First-principles data

We ran r2SCAN with a full core hole on an O atom (neighbours Zn at 1.94 Å (which has 4 O), Zn at 1.96 Å (4 O), In at 2.00 Å (4 O); 3.72 Å from the defect) at an O vacancy (charge 0; the missing O was bonded to 1 In, 1 Ga and 1 Zn; nearest metals Zn at 1.7 Å, In at 1.7 Å, Ga at 2.8 Å, In at 3.1 Å and Ga at 3.3 Å) in low-density a-InGaZnO$_{4}$ (ρ = 5.24 g/cm³) (broadening of 1 eV, energy axis shifted so the ZnO peak matches experiment) (remark: such values missed their lab check; a learned potential made the glass) and found that its onset of the O K-edge absorption (where the cross-section reaches 0.25 Mb) is 530.51 eV, its centroid of the O K-edge absorption (over 528 to 548 eV) is 538.41 eV, its peak energy of the O K-edge absorption (1st of 2 peaks) is 536.5 eV and its peak energy of the O K-edge absorption (2nd of 2 peaks) is 544.8 eV. We ran LAK with a full core hole on r2SCAN geometries on an O atom (neighbours Ga at 1.89 Å (which has 5 O), Zn at 1.97 Å (4 O), Zn at 2.08 Å (5 O), In at 2.18 Å (5 O)) in non-crystalline In–Ga–Zn oxide with [In]:[Ga]:[Zn] = 1:1:2 (melt-quench model no. 4, without defects, 1 eV smearing, energy calibration from the experimental ZnO peak position) (remark: such values missed their lab check; a learned potential made the glass) and found that its onset of the O K-edge absorption (where the cross-section reaches 0.25 Mb) is 531.96 eV, its centroid of the O K-edge absorption (over 528 to 548 eV) is 538.80 eV, its peak energy of the O K-edge absorption (1st of 4 peaks) is 533.9 eV, its peak energy of the O K-edge absorption (2nd of 4 peaks) is 535.5 eV, its peak energy of the O K-edge absorption (3rd of 4 peaks) is 539.2 eV and its peak energy of the O K-edge absorption (4th of 4 peaks) is 541.7 eV. We ran r2SCAN with half a core hole on an O atom (of a hydroxyl; neighbours In at 2.24 Å (which has 6 O), In at 2.28 Å (6 O), In at 2.36 Å (6 O); H at 0.974 Å; 0.97 Å from the defect) at interstitial H (charge +1; as a hydroxyl; nearest metals In at 2.5 Å, In at 2.6 Å, In at 2.7 Å, In at 2.9 Å and In at 3.1 Å) in non-crystalline In–Ga–Zn oxide with [In]:[Ga]:[Zn] = 10:1:1 (broadening of 1 eV, energy axis shifted so the ZnO peak matches experiment) (remark: such values missed their lab check; a learned potential made the glass; includes a lasting rearrangement of the glass) and found that its onset of the O K-edge absorption (where the cross-section reaches 0.25 Mb) is 533.45 eV, its centroid of the O K-edge absorption (over 528 to 548 eV) is 539.58 eV and its peak energy of the O K-edge absorption (the only peak) is 537.7 eV. When an O atom (neighbours Ga at 1.82 Å (which has 4 O), Ga at 1.90 Å (5 O), Ga at 1.97 Å (5 O)) in amorphous-phase Ga$_{2}$O$_{3}$ (melt-quench model no. 3, without defects, 1 eV smearing, energy calibration from the experimental ZnO peak position) is calculated with r2SCAN with a full core hole (remark: such values missed their lab check; a learned potential made the glass), the onset of the O K-edge absorption (where the cross-section reaches 0.25 Mb) is 532.68 eV, the centroid of the O K-edge absorption (over 528 to 548 eV) is 538.91 eV, the peak energy of the O K-edge absorption (1st of 3 peaks) is 534.9 eV, the peak energy of the O K-edge absorption (2nd of 3 peaks) is 538.5 eV and the peak energy of the O K-edge absorption (3rd of 3 peaks) is 541.5 eV. When an O atom (neighbours Zn at 1.97 Å (which has 5 O), Zn at 1.98 Å (4 O), Zn at 2.02 Å (5 O), In at 2.21 Å (6 O)) in In-Zn-O in the amorphous phase (In:Zn at. ratio 1:3) (melt-quench model no. 1, without defects, 1 eV smearing, energy calibration from the experimental ZnO peak position) is calculated with r2SCAN with a full core hole (remark: such values missed their lab check; a learned potential made the glass), the onset of the O K-edge absorption (where the cross-section reaches 0.25 Mb) is 531.87 eV, the centroid of the O K-edge absorption (over 528 to 548 eV) is 538.53 eV, the peak energy of the O K-edge absorption (1st of 5 peaks) is 533.7 eV, the peak energy of the O K-edge absorption (2nd of 5 peaks) is 536.0 eV, the peak energy of the O K-edge absorption (3rd of 5 peaks) is 537.2 eV and the peak energy of the O K-edge absorption (4th of 5 peaks) is 540.2 eV. When an O atom (neighbours Ga at 1.82 Å (which has 4 O), In at 2.08 Å (5 O), In at 2.13 Å (5 O)) in In-Ga-O in the amorphous phase (In:Ga at. ratio 3:1) (melt-quench model no. 3, without defects, 1 eV smearing, energy calibration from the experimental ZnO peak position) is calculated with r2SCAN with half a core hole (remark: such values missed their lab check; a learned potential made the glass), the onset of the O K-edge absorption (where the cross-section reaches 0.25 Mb) is 531.51 eV, the centroid of the O K-edge absorption (over 528 to 548 eV) is 538.83 eV, the peak energy of the O K-edge absorption (1st of 3 peaks) is 533.1 eV, the peak energy of the O K-edge absorption (2nd of 3 peaks) is 534.7 eV and the peak energy of the O K-edge absorption (3rd of 3 peaks) is 540.1 eV. When an O atom (neighbours Zn at 1.97 Å (which has 4 O), Zn at 2.06 Å (5 O), In at 2.09 Å (6 O)) in amorphous In-Ga-Zn oxide (In:Ga:Zn = 5:1:6) (defect-free, quenched sample 3, 1 eV broadening, energy scale calibrated to ZnO's measured peak) is calculated with r2SCAN with a full core hole (remark: such values missed their lab check; a learned potential made the glass), the onset of the O K-edge absorption (where the cross-section reaches 0.25 Mb) is 531.32 eV, the centroid of the O K-edge absorption (over 528 to 548 eV) is 538.15 eV, the peak energy of the O K-edge absorption (1st of 5 peaks) is 533.0 eV, the peak energy of the O K-edge absorption (2nd of 5 peaks) is 535.7 eV, the peak energy of the O K-edge absorption (3rd of 5 peaks) is 538.5 eV and the peak energy of the O K-edge absorption (4th of 5 peaks) is 541.7 eV. When an O atom (neighbours Zn at 1.92 Å (which has 4 O), Zn at 1.96 Å (4 O), Zn at 1.97 Å (4 O), Zn at 2.03 Å (4 O)) in amorphous In-Ga-Zn oxide (In:Ga:Zn = 1:1:4) (defect-free, quenched sample 4, 1 eV broadening, energy scale calibrated to ZnO's measured peak) is calculated with LAK with a full core hole on r2SCAN geometries (remark: such values missed their lab check; a learned potential made the glass), the onset of the O K-edge absorption (where the cross-section reaches 0.25 Mb) is 532.45 eV, the centroid of the O K-edge absorption (over 528 to 548 eV) is 538.70 eV, the peak energy of the O K-edge absorption (1st of 2 peaks) is 535.4 eV and the peak energy of the O K-edge absorption (2nd of 2 peaks) is 537.1 eV. When an O atom (neighbours Ga at 1.84 Å (which has 4 O), In at 2.15 Å (5 O), In at 2.18 Å (6 O)) in In-Ga-O in the amorphous phase (In:Ga at. ratio 1:1) (melt-quench model no. 3, without defects, 1 eV smearing, energy calibration from the experimental ZnO peak position) is calculated with LAK with a full core hole on r2SCAN geometries (remark: such values missed their lab check; a learned potential made the glass), the onset of the O K-edge absorption (where the cross-section reaches 0.25 Mb) is 531.40 eV, the centroid of the O K-edge absorption (over 528 to 548 eV) is 538.40 eV, the peak energy of the O K-edge absorption (1st of 3 peaks) is 532.8 eV, the peak energy of the O K-edge absorption (2nd of 3 peaks) is 536.0 eV and the peak energy of the O K-edge absorption (3rd of 3 peaks) is 541.6 eV. When an O atom (neighbours In at 2.14 Å (which has 6 O), In at 2.21 Å (6 O), In at 2.31 Å (6 O), In at 2.31 Å (6 O)) in amorphous-phase In$_{2}$O$_{3}$ (melt-quench model no. 3, without defects, 1 eV smearing, energy calibration from the experimental ZnO peak position) is calculated with LAK with a full core hole on r2SCAN geometries (remark: such values missed their lab check; a learned potential made the glass), the onset of the O K-edge absorption (where the cross-section reaches 0.25 Mb) is 531.25 eV, the centroid of the O K-edge absorption (over 528 to 548 eV) is 538.15 eV, the peak energy of the O K-edge absorption (1st of 2 peaks) is 533.0 eV and the peak energy of the O K-edge absorption (2nd of 2 peaks) is 537.4 eV. We ran LAK with a full core hole on r2SCAN geometries on an O atom (neighbours Ga at 1.89 Å (which has 5 O), Zn at 1.99 Å (4 O), In at 2.13 Å (6 O), In at 2.48 Å (6 O)) in non-crystalline In–Ga–Zn oxide with [In]:[Ga]:[Zn] = 1:3:6 (melt-quench model no. 4, without defects, 1 eV smearing, energy calibration from the experimental ZnO peak position) (remark: such values missed their lab check; a learned potential made the glass) and found that its onset of the O K-edge absorption (where the cross-section reaches 0.25 Mb) is 531.70 eV, its centroid of the O K-edge absorption (over 528 to 548 eV) is 538.62 eV, its peak energy of the O K-edge absorption (1st of 3 peaks) is 533.8 eV, its peak energy of the O K-edge absorption (2nd of 3 peaks) is 537.5 eV and its peak energy of the O K-edge absorption (3rd of 3 peaks) is 540.9 eV. We ran r2SCAN with a full core hole on an O atom (neighbours In at 2.05 Å (which has 5 O), Ga at 2.07 Å (5 O), In at 2.24 Å (6 O), In at 2.31 Å (5 O)) in non-crystalline In–Ga–Zn oxide with [In]:[Ga]:[Zn] = 2:1:1 (melt-quench model no. 1, without defects, 1 eV smearing, energy calibration from the experimental ZnO peak position) (remark: such values missed their lab check; a learned potential made the glass) and found that its onset of the O K-edge absorption (where the cross-section reaches 0.25 Mb) is 531.40 eV, its centroid of the O K-edge absorption (over 528 to 548 eV) is 538.51 eV, its peak energy of the O K-edge absorption (1st of 3 peaks) is 533.8 eV, its peak energy of the O K-edge absorption (2nd of 3 peaks) is 540.6 eV and its peak energy of the O K-edge absorption (3rd of 3 peaks) is 546.6 eV.